HSE06 (partly with r2SCAN force constants) + T-matrix run on 4H-silicon carbide, tantalum at the carbon position, 4H structure, tantalum shifted off the quasicubic carbon site to an interstitial-like position next to the vacancy, charge state +3 (remark: not checked against measurements; the defect's scattering is probably a little low; a charged defect's resonance can depend on the cell's size; from a small supercell, whose images affect the defect strongly) finished: lowest resonance frequency of phonon scattering from scattering phase shifts, sharp and broad resonances alike = 3.4 THz